Calculated properties

Calculations on Sr3Co(CN)3 (P6_3/m) with DFT-r2SCAN yield a minimum C–N interatomic distance of 1.24 angstrom, a minimum Co–C interatomic distance of 1.74 angstrom and a minimum Sr–N interatomic distance of 2.55 angstrom.
Calculations on CaLaNi4Ge2 (P-6m2) with DFT-r2SCAN yield a minimum Ni–Ge interatomic distance of 2.39 angstrom, a minimum Ca–Ni interatomic distance of 2.85 angstrom and a minimum La–Ni interatomic distance of 2.87 angstrom.